Calculated properties

| Crystal | System | Theory | Result |
|---|---|---|---|
| first transition state in the aqueous cleavage of the Ta-O bond of TaO(OH)2-OTaO(OH)2 (a cluster model of Ta2O5) by H2O2 (keeping its O-O bond) | 3 further explicit waters, etchant at 1 mol/L, a path on which the metal first binds the new group; at this point: Ta-O forms | ωB97M-V/SMD//B3LYP-D4 | Wiberg bond index of the Ta–O bond to the leaving group 0.94; IAO charge on the central Ta atom 2.03 e; charge of the departing O atom in the intrinsic atomic orbital basis -0.80 e; WBI of the forming Ta–O bond 0.05 |
| the third transition state in the aqueous cleavage of the Ta-O bond of TaO(OH)2-OTaO(OH)2 (a cluster model of Ta2O5) by H2SO4 | 3 further explicit waters, etchant at 1 mol/L, its parts already together, a path on which the metal first binds the new group; at this point: H transfer | ωB97M-V/SMD//B3LYP-D4 | Wiberg bond index of the Ta–O bond to the leaving group 0.28; IAO charge on the central Ta atom 1.99 e; charge of the departing O atom in the intrinsic atomic orbital basis -0.76 e |
| first intermediate (IM1) of the aqueous TaO(OH)<sub>2</sub>-OTaO(OH)<sub>2</sub> + H<sub>2</sub>SO<sub>4</sub> reaction (Ta–O cleavage, Ta<sub>2</sub>O<sub>5</sub> cluster model) | 3 further explicit waters, etchant at 1 mol/L, its parts already together, a path on which the metal first binds the new group; at this point: with the bond whole and a new group other than water on the metal | ωB97M-V/SMD//B3LYP-D4 | Wiberg bond index of the Ta–O bond to the leaving group 0.84; IAO charge on the central Ta atom 1.99 e; charge of the departing O atom in the intrinsic atomic orbital basis -0.79 e |
| transition state in the aqueous cleavage of the Ta-O bond of TaO(OH)2-OTaO(OH)2 (a cluster model of Ta2O5) by acid hydrolysis with H3O⁺ | no further explicit waters, etchant at 1 mol/L, hydrolysis; at this point: Ta-O breaks | ωB97M-V/SMD//B3LYP-D4 | Wiberg bond index of the Ta–O bond to the leaving group 0.07; IAO charge on the central Ta atom 2.13 e; charge of the departing O atom in the intrinsic atomic orbital basis -0.78 e |
| transition state of the first step in aqueous-phase Ta-O cleavage of the Ta<sub>2</sub>O<sub>5</sub> model compound TaO(OH)<sub>2</sub>-OTaO(OH)<sub>2</sub> by HF plus H<sub>3</sub>O⁺ | 3 further explicit waters, etchant at 1 mol/L, its parts already together, a path on which the metal first binds the new group; at this point: Ta-F forms | ωB97M-V/SMD//B3LYP-D4 | Wiberg bond index of the Ta–O bond to the leaving group 1; IAO charge on the central Ta atom 2.07 e; charge of the departing O atom in the intrinsic atomic orbital basis -0.78 e; WBI of the forming Ta–F bond 0.07 |